Calculated properties

Task: estimate the MACE-MPA-0 (machine-learned potential) result for HfScTi2P2 in P4mm.
Answer: maximum zone-centre vibrational frequency of the computational cell 345.8 cm-1 and excess enthalpy over a mechanical mixture of P4/nmm ScTiP and P4/nmm HfTiP 5.268 meV/atom

Task: estimate the r2SCAN+D4 result for Ga3PO7 in R3m, no. 160.
Answer: maximum zone-centre vibrational frequency of the computational cell 1144 cm-1

Task: estimate the HSE06+D3 result for SrCaI3Br in C2/m, no. 12.
Answer: maximum zone-centre vibrational frequency of the computational cell 194.2 cm-1 and excess enthalpy over a mechanical mixture of P2/m SrCaI4 and P2/m SrCaBr4 1.503 meV/atom

Q: What does r2SCAN give for BaPb2Te3 in Immm, no. 71?
A: The maximum zone-centre vibrational frequency of the computational cell is 135.8 cm-1.

Q: What does r2SCAN give for Bi3SbIn4O12 in Pm?
A: The maximum zone-centre vibrational frequency of the computational cell is 566.6 cm-1 and the excess enthalpy over a mechanical mixture of Pnma BiInO3 and Pnma SbInO3 is 3.143 meV/atom.

Task: estimate the r2SCAN+D3(BJ)-ATM result for NaInSe2 in I-42d, no. 122.
Answer: maximum zone-centre vibrational frequency of the computational cell 223.2 cm-1

Q: What does MACE-MPA-0 (machine-learned potential) give for Ba2PtZnSb2 in Amm2, no. 38?
A: The maximum zone-centre vibrational frequency of the computational cell is 165.4 cm-1.

Task: estimate the GAM result for BaSbO2Cl in Cmcm, no. 63.
Answer: maximum zone-centre vibrational frequency of the computational cell 557.7 cm-1